Calculated properties

reaction TaF₅(C₂H₄)(g) → TaF₅(g) + C₂H₄(g) by B2GP-PLYP-D3(BJ)//ωB97X-D3(BJ) (remark: not checked against measurements) => bond strength (BDE, 0 K) 0.47 eV
reaction W(CO)₃(PH₃)(g) → W(CO)₂(PH₃)(g) + CO(g) by B2GP-PLYP-D3(BJ)//ωB97X-D3(BJ) (remark: not checked against measurements) => bond strength (BDE, 0 K) 2.44 eV
reaction Ta(SiCl₃)Cl₄(g) → TaCl₄(g) + SiCl₃(g) by B2GP-PLYP-D3(BJ)//ωB97X-D3(BJ) (remark: not checked against measurements) => bond strength (BDE, 0 K) 2.20 eV
cleavage of the SnCl₂(NSi₂H₆)–Cl bond in gas-phase SnCl₃(NSi₂H₆) by PBE0-D3(BJ)//ωB97X-D3(BJ) (remark: not checked against measurements) => bond strength (BDE, 0 K) 3.57 eV
the gas-phase dissociation BMe2(OtBu) → BMe2 + OtBu by r2SCAN-D4//ωB97X-D3(BJ) (remark: not checked against measurements) => bond strength (BDE, 0 K) 5.42 eV
reaction MoOCl(NH₂)(g) → MoOCl(g) + NH₂(g) by B2GP-PLYP-D3(BJ)//ωB97X-D3(BJ) (remark: not checked against measurements; a ground state's spin is unsure) => bond strength (BDE, 0 K) 3.74 eV
the gas-phase dissociation Zr(GeH3)Cl3 → ZrCl3 + GeH3 by PBE0-D3(BJ)//ωB97X-D3(BJ) (remark: not checked against measurements) => bond strength (BDE, 0 K) 2.32 eV
gas-phase dissociation MgCl(NHMe) → Mg(NHMe) + Cl by B2GP-PLYP-D3(BJ)//ωB97X-D3(BJ) (remark: not checked against measurements) => bond strength (BDE, 0 K) 4.77 eV
the gas-phase dissociation BH(CO) → BH + CO by ωB97M-V//ωB97X-D3(BJ) (remark: not checked against measurements) => bond strength (BDE, 0 K) 1.92 eV
cleavage of the WF₄–H bond in gas-phase WHF₄ by r2SCAN-D4//ωB97X-D3(BJ) (remark: not checked against measurements) => bond strength (BDE, 0 K) 2.43 eV
the gas-phase dissociation Pt(CO)2(PF3) → Pt(CO)2 + PF3 by B2GP-PLYP-D3(BJ)//ωB97X-D3(BJ) (remark: not checked against measurements) => bond strength (BDE, 0 K) 1.09 eV
the gas-phase dissociation Me-amd → CH3NC(CH3)NCH2 + H, parent molecule: the neutral radical of the N,N'-dimethylacetamidinato ligand by ωB97M-V//ωB97X-D3(BJ) (remark: not checked against measurements) => bond strength (BDE, 0 K) 1.73 eV
the gas-phase dissociation Hf(iPr)Cl3 → HfCl3 + iPr by ωB97M-V//ωB97X-D3(BJ) (remark: not checked against measurements) => bond strength (BDE, 0 K) 3.04 eV
reaction MnO(OH)(g) → MnO(g) + OH(g) by r2SCAN-D4//ωB97X-D3(BJ) (remark: not checked against measurements) => bond strength (BDE, 0 K) 3.43 eV
the gas-phase dissociation B(CH2Ph)Cl2 → B(CH2Ph)Cl + Cl by ωB97M-V//ωB97X-D3(BJ) (remark: not checked against measurements) => bond strength (BDE, 0 K) 5.30 eV
the gas-phase dissociation PH2Cl → PH2 + Cl by B2GP-PLYP-D3(BJ)//ωB97X-D3(BJ) (remark: not checked against measurements) => bond strength (BDE, 0 K) 3.22 eV